DFT results

Crystal & Space group & Case & Theory & Remark & Formation enthalpy [eV atom⁻¹] \\
\hline
VPd2Pt2 & P4/m & 1 + 1 superlattice & optB86b-vdW & doubtful: it includes the strain energy of another functional's geometry & -0.31 \\
NbSeSH & P3m1, #156 & periodic 3/3 multilayer & HSE06+D3(BJ) & - & -0.98 \\
PtAlIn & P4/mmm, #123 & periodic 2/2 multilayer & PBEsol & - & -0.66 \\
LiHg2InSe2S2 & P-4, #81 & periodic 2/2 multilayer & rSCAN & - & -0.65 \\
Rh2BiSbS2 & P21, #4 & periodic 4/4 multilayer & HSE06 & - & -0.69 \\
Mo2CoNi & Pmm2, #25 & - & PET-OMat-S (machine-learned potential) & - & 0.00 \\
Ti2ZnCdMg4 & P4/mmm & 2 + 2 superlattice & HSE06 & - & 0.09 \\
Zr6FeSe2 & P-62m, #189 & - & r²SCAN & - & -0.70 \\
HfZrTiRuN4 & Pm, #6 & periodic 2/2 multilayer & PET-MAD-S 1.6 (machine-learned potential) & - & -1.39 \\
Y2CuAgO4 & P-6m2 & 1 + 1 superlattice & MACE-MPA-0 (machine-learned potential) & - & -2.46 \\
1T-TaSe2 & P-3m1 & - & BEEF-vdW & - & -0.74 \\
MnIr2Co & P4/mmm, #123 & - & HSE06 & doubtful: it includes the strain energy of another functional's geometry & -0.02 \\
D022 VPd3 & - & - & RPA@PBEsol & doubtful: it includes the strain energy of another functional's geometry & -0.31 \\
SrCaMg4In2O2 & P4/mmm, #123 & periodic 1/1 multilayer & PBEsol & - & -1.10 \\
Zn2Cd2SeTe3 & R3m & 4 + 4 superlattice & MACE-MPA-0 (machine-learned potential) & - & -0.51 \\
Sr2Fe2BiAsN & Cm, #8 & periodic 1/1 multilayer & PET-OMat-S (machine-learned potential) & not the ground state & -0.52 \\